DFT results

epitaxial Mg film lattice-matched in plane to single-layer WSe2
functional: DFT (PBEsol)
remark: the same calculation in r2SCAN+rVV10 missed its lab check on wetting
energy per atom to add monolayer 1 from the unstrained bulk metal (negative if it wets): 0.46 eV
energy per atom to add monolayer 2 from the unstrained bulk metal: 0.07 eV
energy per atom to add monolayer 3 from the unstrained bulk metal: 0.03 eV
change in surface energy from the first monolayer, against the bulk metal: 0.80 J/m²
binding energy per atom of the first monolayer against free atoms (positive if bound): 1.25 eV

pseudomorphic W on Pd(110)
functional: rev-vdW-DF2
remark: the same calculation in r2SCAN+rVV10 missed its lab check on wetting
energy per atom to add monolayer 1 from the unstrained bulk metal (negative if it wets): 1.11 eV
energy per atom to add monolayer 2 from the unstrained bulk metal: 0.16 eV
energy per atom to add monolayer 3 from the unstrained bulk metal: 0.46 eV
change in surface energy from the first monolayer, against the bulk metal: 1.64 J/m²
binding energy per atom of the first monolayer against free atoms (positive if bound): 7.62 eV
energy per atom to bury the first monolayer under the substrate's top layer: -1.20 eV

Rh lattice-matched in-plane to an Ru(0001) substrate
functional: rev-vdW-DF2
remark: the same calculation in r2SCAN+rVV10 missed its lab check on wetting
energy per atom to add monolayer 1 from the unstrained bulk metal (negative if it wets): -0.30 eV
energy per atom to add monolayer 2 from the unstrained bulk metal: 0.06 eV
energy per atom to add monolayer 3 from the unstrained bulk metal: 0.04 eV
change in surface energy from the first monolayer, against the bulk metal: -0.75 J/m²
binding energy per atom of the first monolayer against free atoms (positive if bound): 6.41 eV
energy per atom to bury the first monolayer under the substrate's top layer: 0.43 eV

V lattice-matched in-plane to an Cu(111) substrate
functional: r²SCAN+rVV10
remark: this method missed its lab check on wetting
energy per atom to add monolayer 1 from the unstrained bulk metal (negative if it wets): 0.82 eV
energy per atom to add monolayer 2 from the unstrained bulk metal: 0.07 eV
energy per atom to add monolayer 3 from the unstrained bulk metal: 0.18 eV
change in surface energy from the first monolayer, against the bulk metal: 2.40 J/m²
binding energy per atom of the first monolayer against free atoms (positive if bound): 4.09 eV
energy per atom to bury the first monolayer under the substrate's top layer: -0.35 eV

pseudomorphic Ru on Mo(100)
functional: rev-vdW-DF2
remark: the same calculation in r2SCAN+rVV10 missed its lab check on wetting
energy per atom to add monolayer 1 from the unstrained bulk metal (negative if it wets): -0.41 eV
energy per atom to add monolayer 2 from the unstrained bulk metal: 0.91 eV
energy per atom to add monolayer 3 from the unstrained bulk metal: 0.51 eV
change in surface energy from the first monolayer, against the bulk metal: -0.66 J/m²
binding energy per atom of the first monolayer against free atoms (positive if bound): 7.57 eV
energy per atom to bury the first monolayer under the substrate's top layer: 0.81 eV

pseudomorphic Ir on Pd(111)
functional: r²SCAN+rVV10
remark: this method missed its lab check on wetting; the slab's magnetism may be an artefact
energy per atom to add monolayer 1 from the unstrained bulk metal (negative if it wets): 0.64 eV
change in surface energy from the first monolayer, against the bulk metal: 1.57 J/m²
binding energy per atom of the first monolayer against free atoms (positive if bound): 6.94 eV
energy per atom to bury the first monolayer under the substrate's top layer: -0.30 eV

Fe lattice-matched in-plane to an Nb(110) substrate
functional: DFT (PBEsol)
remark: the same calculation in r2SCAN+rVV10 missed its lab check on wetting
energy per atom to add monolayer 1 from the unstrained bulk metal (negative if it wets): 0.38 eV
energy per atom to add monolayer 2 from the unstrained bulk metal: 0.24 eV
energy per atom to add monolayer 3 from the unstrained bulk metal: 0.46 eV
change in surface energy from the first monolayer, against the bulk metal: 0.79 J/m²
binding energy per atom of the first monolayer against free atoms (positive if bound): 5.28 eV
energy per atom to bury the first monolayer under the substrate's top layer: -0.07 eV

Ru lattice-matched in-plane to an Ir(110) substrate
functional: rev-vdW-DF2
remark: the same calculation in r2SCAN+rVV10 missed its lab check on wetting
energy per atom to add monolayer 1 from the unstrained bulk metal (negative if it wets): 0.04 eV
energy per atom to add monolayer 2 from the unstrained bulk metal: 0.10 eV
energy per atom to add monolayer 3 from the unstrained bulk metal: 0.04 eV
change in surface energy from the first monolayer, against the bulk metal: 0.07 J/m²
binding energy per atom of the first monolayer against free atoms (positive if bound): 7.12 eV
energy per atom to bury the first monolayer under the substrate's top layer: -0.09 eV

pseudomorphic V on Pd(100)
functional: RPBE
remark: the same calculation in r2SCAN+rVV10 missed its lab check on wetting; the program warned about an electronic state; the slab's magnetism may be an artefact
energy per atom to add monolayer 1 from the unstrained bulk metal (negative if it wets): 0.38 eV
energy per atom to add monolayer 2 from the unstrained bulk metal: -0.21 eV
energy per atom to add monolayer 3 from the unstrained bulk metal: 0.11 eV
change in surface energy from the first monolayer, against the bulk metal: 0.77 J/m²
binding energy per atom of the first monolayer against free atoms (positive if bound): 4.45 eV
energy per atom to bury the first monolayer under the substrate's top layer: -1.33 eV

pseudomorphic Mg overlayer on clean MgO(100)
functional: r²SCAN+rVV10
remark: this method missed its lab check on wetting
energy per atom to add monolayer 1 from the unstrained bulk metal (negative if it wets): 0.46 eV
energy per atom to add monolayer 2 from the unstrained bulk metal: 0.11 eV
energy per atom to add monolayer 3 from the unstrained bulk metal: 0.07 eV
change in surface energy from the first monolayer, against the bulk metal: 0.83 J/m²
binding energy per atom of the first monolayer against free atoms (positive if bound): 1.36 eV

Rh lattice-matched in-plane to an W(110) substrate
functional: DFT (PBEsol)
remark: the same calculation in r2SCAN+rVV10 missed its lab check on wetting
energy per atom to add monolayer 1 from the unstrained bulk metal (negative if it wets): -0.77 eV
energy per atom to add monolayer 2 from the unstrained bulk metal: 0.56 eV
energy per atom to add monolayer 3 from the unstrained bulk metal: 0.19 eV
change in surface energy from the first monolayer, against the bulk metal: -1.75 J/m²
binding energy per atom of the first monolayer against free atoms (positive if bound): 7.44 eV
energy per atom to bury the first monolayer under the substrate's top layer: 0.87 eV

Ta lattice-matched in-plane to an Pd(111) substrate
functional: DFT (PBEsol)
remark: the same calculation in r2SCAN+rVV10 missed its lab check on wetting
energy per atom to add monolayer 1 from the unstrained bulk metal (negative if it wets): 0.28 eV
energy per atom to add monolayer 2 from the unstrained bulk metal: 0.04 eV
energy per atom to add monolayer 3 from the unstrained bulk metal: 0.31 eV
change in surface energy from the first monolayer, against the bulk metal: 0.69 J/m²
binding energy per atom of the first monolayer against free atoms (positive if bound): 8.65 eV
energy per atom to bury the first monolayer under the substrate's top layer: -1.15 eV